Compound, System, Functional, Remark, Result
Cu₂WS₄ (001) [I-42m]/BaO₂ (001) [I4/mmm], -, r²SCAN+rVV10, -, ideal work of separation (W_sep) 0.35 J m⁻²; smallest cross-interface atomic separation 3.38 angstrom; interface dipole potential step ΔV -0.12 eV
N-for-Ge or N-for-Si substitution at the heterointerface of SiO₂ on (001)-oriented Si₀.₇₅Ge₀.₂₅, sheet concentration of 1.66×10¹⁴ atoms/cm², r2SCAN, another sort of site lies lower; a lone dopant may differ; an idealized interface; this method failed its lab check, energy of segregation to the interface from within Si₀.₇₅Ge₀.₂₅ -1.34 eV; dopant-induced potential step at the SiO₂/Si₀.₇₅Ge₀.₂₅ interface (positive when SiO₂ bands rise relative to Si₀.₇₅Ge₀.₂₅) -0.10 eV